Calculated properties

According to MACE-MPA-0 (machine-learned potential), Ag2ScGaS4 (silver scandium gallium sulfide) [I-42m] has a G_VRH of 12.80 GPa, a modulus of elasticity (Hill average) of 35.62 GPa, an elastic stiffness c11 of 66.82 GPa, an elastic stiffness c12 of 56.80 GPa, an elastic stiffness c13 of 47.91 GPa and an elastic stiffness c33 of 58.93 GPa.

According to SevenNet-0 (machine-learned potential), NaBeAs (sodium beryllium arsenide) [P4/nmm] has a G_VRH of 26.30 GPa, a modulus of elasticity (Hill average) of 67.73 GPa, an elastic stiffness c11 of 99.30 GPa, an elastic stiffness c12 of 40.65 GPa, an elastic stiffness c13 of 32.86 GPa and an elastic stiffness c33 of 74.00 GPa.

According to MACE-MPA-0+D3(BJ) (machine-learned potential), GaBr2I [C2/m] (on the lattice of ScBr2I) has a G_VRH of 4.57 GPa, a modulus of elasticity (Hill average) of 11.41 GPa and a Poisson's ratio (Voigt–Reuss–Hill average) of 0.249.

According to optB88-vdW, PdSe2Br6 [P-1] has a G_VRH of 5.39 GPa, a modulus of elasticity (Hill average) of 14.53 GPa and a Poisson's ratio (Voigt–Reuss–Hill average) of 0.348.

According to MACE-MPA-0 (machine-learned potential), Ag12Al5Zn [P-62m] has a G_VRH of 32.14 GPa, a modulus of elasticity (Hill average) of 85.91 GPa, an elastic stiffness c11 of 139.0 GPa, an elastic stiffness c12 of 70.11 GPa, an elastic stiffness c13 of 60.97 GPa and an elastic stiffness c33 of 128.1 GPa.

According to MACE-MPA-0 (machine-learned potential), Ta5Os [P4/mmm] has a G_VRH of 72.88 GPa, a modulus of elasticity (Hill average) of 200.2 GPa, an elastic stiffness c11 of 360.7 GPa, an elastic stiffness c12 of 244.1 GPa, an elastic stiffness c13 of 203.8 GPa and an elastic stiffness c33 of 351.1 GPa.

At the PET-OMat-S (machine-learned potential) level, Ba2CaNAs [P4/mmm] shows a G_VRH of 32.41 GPa, a modulus of elasticity (Hill average) of 78.02 GPa, an elastic stiffness c11 of 94.65 GPa, an elastic stiffness c12 of 13.22 GPa, an elastic stiffness c13 of 19.65 GPa and an elastic stiffness c33 of 101.5 GPa.

At the SevenNet-l3i5 (machine-learned potential) level, Y6ScAlN8 (yttrium scandium aluminum nitride) [P2/m] shows a G_VRH of 93.83 GPa, a modulus of elasticity (Hill average) of 236.2 GPa, a Poisson's ratio (Voigt–Reuss–Hill average) of 0.258, a v_L (polycrystal) of 7.276 km/s, a polycrystalline transverse sound velocity of 4.153 km/s and a θ_D from elastic constants of 574.4 K.